{"formula": "W5MoBa2Se6", "sg": "Pm", "xc": "r2SCAN meta-GGA", "mixing energy relative to BaMo3Se3 and BaW3Se3 in the P63/m structure [meV atom⁻¹]": -0.860}
{"formula": "NbAlO4", "sg": "C2/c", "xc": "vdW-DF-cx", "formation energy from the elements [eV per atom]": -2.98}
{"formula": "Au2LaGe2", "sg": "I4/mmm", "case": "Ag_{Au}, 1 of 10 replaced", "xc": "r2SCAN meta-GGA", "substitution energy E_sub [eV]": 0.26}
{"formula": "In3Pt2", "sg": "P-3m1", "case": "(0001) surface plane, slab thickness = 5.5 Å", "xc": "r2SCAN meta-GGA", "surface energy γ [J m⁻²]": 0.95}
{"formula": "Ti5ZrC6", "sg": "P-3m1", "xc": "DFT-LDA", "electronic DOS in a window of about ±0.4 eV centered on the Fermi energy [states/eV per atom]": 0.169}
{"formula": "Mn4GeS8", "sg": "R-3m", "case": "neutral Ge interstitial, 26-atom cell", "xc": "HSE06 hybrid DFT", "electronic DOS in a window of about ±0.4 eV centered on the Fermi energy [states/eV per atom]": 0.239, "spin polarisation in the vicinity of the Fermi level [%]": 84.65, "total magnetic moment per cell [μ_B]": 30.09, "maximum local spin moment [μ_B]": 4.304}
{"formula": "Sr2Sb2O2S3", "sg": "C2/m", "xc": "SOGGA11", "remark": "doubtful: it includes the strain energy of another functional's geometry", "formation energy from the elements [eV per atom]": -1.22}
{"formula": "Ba2SbSnP", "sg": "P21/m", "case": "(100) surface plane, slab thickness = 7.4 Å", "xc": "HSE06 hybrid DFT", "computed band gap [eV]": 0.81}
{"formula": "CrAl7", "sg": "Fm-3m", "case": "neutral Cr vacancy, 32-atom cell, Al-rich", "xc": "rev-vdW-DF2", "remark": "doubtful: it includes the strain energy of another functional's geometry", "E_f [eV]": 0.12}
{"formula": "Co2Pt2Ni3", "sg": "C2/m", "case": "(100) surface, 12.0 Å film", "xc": "r2SCAN meta-GGA", "magnetic moment per atom [μ_B/atom]": 1.01}
{"formula": "MoVTe4", "sg": "Cm", "xc": "r²SCAN+D3(BJ)", "avg. interlayer spacing [Å]": 6.617}
{"formula": "ZrSe2I2", "sg": "C2/m", "case": "ultrathin sheet, 3-layer stack", "xc": "HSE03+SOC", "computed lowest direct band-gap energy E_dir [eV]": 1.722}
{"formula": "VHfO4", "sg": "P2/c", "xc": "LDA+SOC", "electronic DOS in a window of about ±0.4 eV centered on the Fermi energy [states/eV per atom]": 0.368, "maximum local spin moment [μ_B]": 0.927, "magnitude of the largest atomic orbital magnetic moment [μ_B]": 0.021}
{"formula": "AlCu3Ni4", "sg": "Pmm2", "case": "neutral V_{Cu} (site 3 of 3), simulation box of 32 atoms", "xc": "r2SCAN meta-GGA", "electronic DOS in a window of about ±0.4 eV centered on the Fermi energy [states/eV per atom]": 0.778}
{"formula": "SnCs2Cl6", "sg": "P-3m1", "xc": "r²SCAN+SOC", "formation energy from the elements [eV per atom]": -1.78}
{"formula": "ordered YAs0.5Sb0.5", "sg": "P63/mmc", "case": "(11-20) surface plane, slab thickness = 8.3 Å", "xc": "HSEsol", "computed lowest direct band-gap energy E_dir [eV]": 0.793}
{"formula": "SnSi3C", "sg": "Imm2", "xc": "DFT (PBEsol)", "electronic DOS in a window of about ±0.2 eV centered on the Fermi energy [states/eV per atom]": 0.139, "shear modulus (VRH average) [GPa]": 53.87, "modulus of elasticity (Hill average) [GPa]": 137.8, "VRH Poisson's ratio": 0.279, "theoretical Vickers hardness (Hv, empirical model) [GPa]": 8.134, "polycrystalline longitudinal sound velocity [km s⁻¹]": 6.687}
{"formula": "Al7GaP3As5", "sg": "Pm", "case": "neutral V_{As} (site 4 of 5), simulation box of 32 atoms", "xc": "DFT (PBEsol)", "maximum local spin moment [μ_B]": 0.086}
{"formula": "Zn3Si2GeP6", "sg": "C2", "xc": "MACE-MPA-0 (machine-learned potential)", "shear modulus (VRH average) [GPa]": 37.77, "modulus of elasticity (Hill average) [GPa]": 98.19, "max. Γ phonon freq. (computed cell) [1/cm]": 413.9, "mixing energy relative to ZnGeP2 and ZnSiP2 in the P-4m2 structure [meV atom⁻¹]": -3.105, "VRH Poisson's ratio": 0.300, "polycrystalline longitudinal sound velocity [km s⁻¹]": 6.105}
{"formula": "ordered Mg0.25Cd0.75Se", "sg": "P-43m", "xc": "DFT (PBEsol)", "VRH Poisson's ratio": 0.363, "polycrystalline longitudinal sound velocity [km s⁻¹]": 3.758, "polycrystalline shear wave velocity [km s⁻¹]": 1.741, "elastic Debye temperature θD [K]": 192.9}
{"formula": "ZnHg3CdSe5", "sg": "Imm2", "case": "(100) surface plane, slab thickness = 8.5 Å", "xc": "DFT (PBEsol)", "computed lowest direct band-gap energy E_dir [eV]": 0.769}
{"formula": "Co2YGe2", "sg": "P4/nmm", "xc": "r2SCAN meta-GGA", "formation energy from the elements [eV per atom]": -0.50}
{"formula": "Ag2GeSTe2", "sg": "Cmc21", "case": "(010) surface plane, slab thickness = 3.6 Å", "xc": "r2SCAN meta-GGA", "surface energy γ [J m⁻²]": 0.19}
{"formula": "BiPd8Pt2", "sg": "C2/m", "case": "(100) surface plane, slab thickness = 20.7 Å", "xc": "DFT-LDA", "work function [eV]": 5.44}
{"formula": "Ga3InTeSe3", "sg": "Cm", "case": "ultrathin sheet, number of layers: 1", "xc": "rVV10", "formation energy from the elements [eV per atom]": -0.38}
{"formula": "ZrAgZn2", "sg": "Fm-3m", "xc": "BLYP", "electronic DOS in a window of about ±0.4 eV centered on the Fermi energy [states/eV per atom]": 0.443}
{"formula": "TiCoSi", "sg": "P-62m", "xc": "r2SCAN meta-GGA", "lattice parameter a [Å]": 5.971, "cell length c [Å]": 3.705}
{"formula": "Cd3Se2Te", "sg": "Imm2", "case": "(010) surface plane, slab thickness = 19.8 Å", "xc": "DFT (PBEsol)", "surface energy γ [J m⁻²]": 0.34}
{"formula": "In4Ga3Sb7", "sg": "R3", "case": "neutral Ga vacancy, 28-atom cell, from the pure elements", "xc": "DFT (PBEsol)", "E_f [eV]": 2.17}
{"formula": "ZnKSb", "sg": "P-6m2", "case": "(11-20) surface plane, slab thickness = 4.5 Å", "xc": "optPBE-vdW", "CBM depth below vacuum [eV]": 2.64}
{"formula": "AgNaF2", "sg": "C2/m", "xc": "SevenNet-l3i5 (machine-learned potential)", "average volume per atom [Å3/atom]": 16.2}
{"formula": "Al3CuNi3Pt", "sg": "P4mm", "xc": "OFR2", "electronic DOS in a window of about ±0.4 eV centered on the Fermi energy [states/eV per atom]": 0.430}